First-principles data

TiGeSb, thin film exposing the (100) face, thickness ≈ 7 Å, Bi substituted for the outermost Sb / WC / density of states N(E) averaged over approximately EF ± 0.2 eV 0.790 states/eV per atom
chromium monosilicide (001) (No. 198), 4.5 Å thick / LDA (remark: doubtful) / density of states N(E) averaged over approximately EF ± 0.2 eV 0.570 states/eV per atom
rock-salt InP (Fm-3m), (001) surface, 8.2 Å film / PBEsol / density of states N(E) averaged over approximately EF ± 0.2 eV 0.569 states/eV per atom
IrO2 (P42/mnm) / PBE / density of states N(E) averaged over approximately EF ± 0.2 eV 0.500 states/eV per atom